Simulation summary

Mo3Te (#225) by LDA => N(E) within ~0.2 eV of EF 1.353 states/eV per atom